Simulation summary

We ran PET-OMat-S (machine-learned potential) on AlPt6Sc [No. 123] and found that its elastic constant C44 is 103.8 GPa, its Poisson's ratio (Hill) is 0.334, its polycrystalline longitudinal sound velocity is 4.279 km s⁻¹, its isotropic aggregate VS is 2.135 km s⁻¹ and its elastic-constant Debye temperature TD is 285.8 K. We ran PBEsol on CuRu2W [No. 225] and found that its elastic constant C44 is 157.0 GPa, its Drude plasma energy ħω_p averaged over directions is 5.352 eV, its ρ × λ (directional average) is 6.253 10⁻¹⁶ Ω m² and its Poisson's ratio (Hill) is 0.377. We ran optB88-vdW on TiMnRhPb [F-43m] and found that its elastic constant C44 is 72.23 GPa, its Poisson's ratio (Hill) is 0.328, its polycrystalline longitudinal sound velocity is 4.847 km s⁻¹, its isotropic aggregate VS is 2.454 km s⁻¹ and its elastic-constant Debye temperature TD is 327.5 K. When In2MgGeN4 [No. 121] is calculated with SevenNet-l3i5 (machine-learned potential), the elastic constant C44 is 94.43 GPa, the Poisson's ratio (Hill) is 0.300, the polycrystalline longitudinal sound velocity is 6.215 km s⁻¹, the isotropic aggregate VS is 3.322 km s⁻¹ and the elastic-constant Debye temperature TD is 458.1 K. We ran PET-OMat-S (machine-learned potential) on ZnTiLaGe2 [No. 119] and found that its elastic constant C44 is 44.02 GPa, its Poisson's ratio (Hill) is 0.277, its polycrystalline longitudinal sound velocity is 4.605 km s⁻¹, its isotropic aggregate VS is 2.559 km s⁻¹ and its elastic-constant Debye temperature TD is 310.0 K. We ran MACE-MPA-0 (machine-learned potential) on Al4CdP4Se [No. 160] and found that its elastic constant C44 is 27.77 GPa, its Poisson's ratio (Hill) is 0.317, its polycrystalline longitudinal sound velocity is 6.357 km s⁻¹, its isotropic aggregate VS is 3.291 km s⁻¹ and its elastic-constant Debye temperature TD is 390.6 K. We ran PET-OMat-S (machine-learned potential) on Al3Cu2Ru [No. 123] and found that its elastic constant C44 is 94.67 GPa, its Poisson's ratio (Hill) is 0.278, its polycrystalline longitudinal sound velocity is 6.076 km s⁻¹, its isotropic aggregate VS is 3.371 km s⁻¹ and its elastic-constant Debye temperature TD is 470.4 K. We ran PET-MAD-S 1.6 (machine-learned potential) on WTa2B2 [No. 127] and found that its elastic constant C44 is 187.3 GPa, its Poisson's ratio (Hill) is 0.180, its polycrystalline longitudinal sound velocity is 5.502 km s⁻¹, its isotropic aggregate VS is 3.437 km s⁻¹ and its elastic-constant Debye temperature TD is 489.6 K. We ran PET-MAD-S 1.6 (machine-learned potential) on BaAuZn3 [I4mm] and found that its elastic constant C44 is 24.67 GPa, its Poisson's ratio (Hill) is 0.354, its polycrystalline longitudinal sound velocity is 3.140 km s⁻¹, its isotropic aggregate VS is 1.492 km s⁻¹ and its elastic-constant Debye temperature TD is 177.5 K. We ran PET-OMat-S (machine-learned potential) on ordered Mg0.5Zn0.5Se [No. 160] and found that its elastic constant C44 is 17.12 GPa, its Poisson's ratio (Hill) is 0.318, its polycrystalline longitudinal sound velocity is 4.338 km s⁻¹, its isotropic aggregate VS is 2.243 km s⁻¹ and its elastic-constant Debye temperature TD is 254.7 K. When Sr2BN2I [No. 166] is calculated with PET-OMat-S (machine-learned potential), the elastic constant C44 is 8.89 GPa, the Poisson's ratio (Hill) is 0.329, the polycrystalline longitudinal sound velocity is 3.993 km s⁻¹, the isotropic aggregate VS is 2.015 km s⁻¹ and the elastic-constant Debye temperature TD is 233.6 K. When CdPb4TeSe4 [No. 87] is calculated with GFN1-xTB (tight binding), the elastic constant C44 is 13.70 GPa, the frequency of the highest optical mode at Γ in the computed cell is 179.4 cm^-1, the Poisson's ratio (Hill) is 0.287, the polycrystalline longitudinal sound velocity is 3.254 km s⁻¹, the isotropic aggregate VS is 1.779 km s⁻¹ and the elastic-constant Debye temperature TD is 197.3 K. We ran PET-OMAD-S (machine-learned potential) on ScInN2 [R-3m] and found that its elastic constant C44 is 97.59 GPa, its Poisson's ratio (Hill) is 0.245, its polycrystalline longitudinal sound velocity is 7.134 km s⁻¹, its isotropic aggregate VS is 4.146 km s⁻¹ and its elastic-constant Debye temperature TD is 600.7 K. When SrCaCu2Ga2 [P-3m1] is calculated with MACE-MPA-0 (machine-learned potential), the elastic constant C44 is 24.85 GPa, the Poisson's ratio (Hill) is 0.276, the polycrystalline longitudinal sound velocity is 3.710 km s⁻¹, the isotropic aggregate VS is 2.063 km s⁻¹ and the elastic-constant Debye temperature TD is 242.6 K. When CoCuAl4 [R-3m] is calculated with MACE-MPA-0 (machine-learned potential), the elastic constant C44 is 36.64 GPa, the Poisson's ratio (Hill) is 0.312, the polycrystalline longitudinal sound velocity is 6.114 km s⁻¹, the isotropic aggregate VS is 3.196 km s⁻¹ and the elastic-constant Debye temperature TD is 426.9 K. We ran MACE-MPA-0 (machine-learned potential) on YSc2Al6 [P6/mmm] and found that its elastic constant C44 is 69.53 GPa, its Poisson's ratio (Hill) is 0.172, its polycrystalline longitudinal sound velocity is 7.022 km s⁻¹, its isotropic aggregate VS is 4.418 km s⁻¹ and its elastic-constant Debye temperature TD is 541.1 K.